formula, space group, case, theory, remark, result, observed
kesterite-type Cu2ZnSnS4, -, -, PBEsol, doubtful, theoretical largest energy gap near the Fermi level 0.211 eV, -
BaMg2Au2, I4/mmm, -, r²SCAN+D4, -, electronic DOS in a window of about ±0.4 eV centered on the Fermi energy 0.479 states/eV per atom, -
Sc4C3, I-43d, "Rh-on-Sc substitution (Rh_Sc), 1 out of 16", PBEsol, -, substitution energy 2.04 eV, -
Co3PtNi2, -, "(100) film, about 11 Å thick (on the ordered crystal's own axes), with Pd for the outermost Ni", HSE06, -, theoretical band gap 0.00 eV, -
TiNb2Ge2, P4/mbm, -, PET-OMAD-S (machine-learned potential), -, G_VRH 91.03 GPa; Hill Young's modulus EH 229.2 GPa; second-order elastic constant C11 269.1 GPa; second-order elastic constant C12 103.2 GPa; second-order elastic constant C13 108.1 GPa; second-order elastic constant C33 249.1 GPa, -
Zr2CoSi2 (010), C2/m, 5.8-Å-thick slab, HSE12s, -, work function Φ 4.03 eV, -
TiV7, R-3m, "Mo-on-Ti substitution (Mo_Ti), 1 out of 4", SOGGA, -, electronic DOS in a window of about ±0.4 eV centered on the Fermi energy 1.587 states/eV per atom, -
Mn2B, Fddd, -, HSE06, -, theoretical band gap 0.00 eV, "Mn2B (phase not stated): band gap = 0 eV (a metal, no gap)"